GFN1-xTB (tight binding) gives TaWMo2S8 (tantalum tungsten molybdenum sulfide) (Imm2, #44) (+2.4% equibiaxial strain in (010)) an electronic density of states near the Fermi level (within about 0.4 eV) of 0.298 states/eV per atom.
HSE06 gives Sn4CdS5 (tin cadmium sulfide) (I-4m2, #119) (remark: doubtful: the gap is so narrow that the bands may be crossed or inverted) a calculated minimum direct band gap of 0.773 eV.
PBE gives Fe3Al7Ge3 (iron aluminum germanide) (P6_3/mmc, #194) a formation enthalpy of -0.18 eV per atom.
r²SCAN+D3(BJ) gives InGa2Al2As5 (indium gallium aluminum arsenide) (I-4m2, #119) (+3% biaxial (001) strain at constant perpendicular cell length) a calculated minimum direct band gap of 0.743 eV.
r²SCAN+D3(BJ)-ATM predicts that SnPtS2Se2 (P2/m, #10) (remark: doubtful: it relaxed to a cell whose proportions differ from the given one's by over 8%) has a calculated minimum direct band gap of 1.500 eV.
PBE predicts that pyrite-type MgTe2 (-0.75% equibiaxial strain in (111)) has a lowest optical-branch frequency at the BZ center (negative for an imaginary mode) of 55.31 cm^-1.
PBE predicts that YSc2Cr9 (R-3m) has a maximum spin magnetic moment on a single atom of 0.000 μ_B.
PBEsol predicts that GeSb2Te4 (R-3m, #166) (+0.5% equibiaxial strain in (0001)) has a strain along the (0001) plane normal of -0.528 %.
PET-OMAD-S (machine-learned potential) gives auricupride (AuCu3) a polycrystalline shear modulus in the Voigt-Reuss-Hill approximation of 48.43 GPa, an aggregate Young's modulus Y (VRH) of 131.3 GPa, a second-order elastic constant C11 of 191.4 GPa, a second-order elastic constant C12 of 130.9 GPa and a second-order elastic constant C44 of 66.40 GPa. As measured, it has a C11 of 190.7 GPa (single crystal), a C12 of 138.3 GPa (fcc, single crystal, ordered) and a C44 of 66.3 GPa (fcc, single crystal, ordered). As measured, AuCu3 (fcc, Fm-3m) has a Young's modulus of 114.74 GPa (polycrystal).
PBE gives MgSnCd2O4 (magnesium tin cadmium oxide) (C2/m, #12) (P = 12 GPa) (remark: doubtful: the gap is so narrow that the bands may be crossed or inverted) a calculated minimum direct band gap of 1.004 eV.
LDA predicts that a free-standing 2D crystal of Cd3ZnCl8 (cadmium zinc chloride) has a length of lattice vector a of 3.669 Å, a b of 12.77 Å, an average nearest-neighbor distance of 2.511 Å and a thickness between the outermost atoms of 2.981 Å.
PBE predicts that Li2C3 (lithium carbide) (C2/m, #12) has a V/N of 9.6 Å³ per atom.
rev-vdW-DF2 predicts that a sheet of WSeTe (+2.25% uniaxial strain along a shortest lattice vector) (remark: doubtful) has a CBM depth below vacuum of 4.17 eV.
PBE gives K6MnSe4 (potassium manganese selenide) (P6_3mc, #186) (magnetic moments reversed on every other (0001) plane) a magnetization M of 0.00 μ_B/atom.
PET-MAD-S 1.6 (machine-learned potential) gives Al3PSb2 (I-4m2) a V/N of 26.3 Å³ per atom.
PBEsol predicts that Sc2CdSe4 (scandium cadmium selenide) (Fd-3m, #227) has a V/N of 25.0 Å³ per atom.